Simulation summary

[Stillinger-Weber (force field)] tetragonal Hg₅S₃Te₂ [I4̄m2, #119]: B0 = 54 GPa